compound, system, method, remark, result
"aqueous YF2(H2O)-OY(OH)2(H2O) + H2O2 reaction (Y–O cleaved, etchant O–O bond preserved, Y2O3 cluster model)", "3 further explicit waters, etchant at 1 mol/L, a path on which the metal first binds the new group", ωB97M-V/SMD//B3LYP-D4, "this method missed its lab check; includes the metal's uptake of water; the metal may hold too few waters; forms with a further bridge, which can be much lower, were left out", "electronic energy change on forming the reactant complex from the isolated reactants -141.7 kJ/mol; relative electronic energy of TS1 (Y–O formation and H transfer, separated reactants set to zero) -119.2 kJ/mol; electronic energy change from separated reactants to the intermediate in which the metal has gained a ligand other than water and the bond is still intact -162.2 kJ/mol; electronic energy of the second transition state relative to the separated reactants (Y-O forms and Y-O breaks) -117.1 kJ/mol; electronic energy of the product complex relative to the isolated reactants -131.4 kJ/mol"
baddeleyite-type HfO2, "N–vacancy complex (NO–VO), charge -1, on the O site with 4 Hf at 2.14 to 2.25 Å", r2SCAN meta-GGA, -, mean QTAIM charge q(Hf) of 2 atoms 1.7 Å from the centre of the defect 2.38 e; mean QTAIM charge q(O) of 2 atoms 2.8 Å from the centre of the defect -1.31 e; Bader effective charge of an individual O atom at a distance of 2.9 Å from the defect center -1.37 e; Bader charge of one Hf atom 2.9 Å from the defect center (lower value of the 2 types at that distance) 2.01 e; Bader charge of one Hf atom 2.9 Å from the defect center (higher value of the 2 types at that distance) 2.60 e; mean QTAIM charge q(O) of 2 atoms 3.0 Å from the centre of the defect -1.36 e
"amorphous Si3N4, surface groups: 4.3 NH2/nm² + 4.3 NH/nm²", "methoxo(methyl)bis(methylcyclopentadienyl)hafnium adsorbed on a full inhibitor layer of acetylacetone (enol) (bound by Hacac + NH2* → C5H7O2* + NH3; 3.4 per nm²), less one molecule per cell,, 1.16 nm² cell", transition-state theory on r²SCAN+rVV10, not checked against measurements; one patch of a glass that a learned potential made; the slab has a lower form; with estimated vibrations, Arrhenius desorption activation energy of the intact molecule at 250 °C 0.80 eV; log10 of the prefactor of molecular desorption in s⁻¹ at 250 °C 18.8; common logarithm of k_des in s⁻¹ for the molecularly adsorbed species leaving intact at 150 °C 9.2; common logarithm of k_des in s⁻¹ for the molecularly adsorbed species leaving intact at 250 °C 11.0; common logarithm of k_des in s⁻¹ for the molecularly adsorbed species leaving intact at 350 °C 12.3
"aqueous cleavage of the Si-O bond of SiF-O at a corner of the cage Si4O6, whose other corners bear H (a cluster model of SiO2) by HF with H3O⁺", "3 further explicit waters, etchant at 1 mol/L, its parts already together, associative path", ωB97M-V/SMD//B3LYP-D4, this method missed its lab check, "ΔG‡(25 °C, largest rise from reactants or any earlier minimum) 47.7 kJ/mol; log₁₀(k_TST/s⁻¹) per bond (25 °C, [preassociated etchant] = 1 M) 4.4"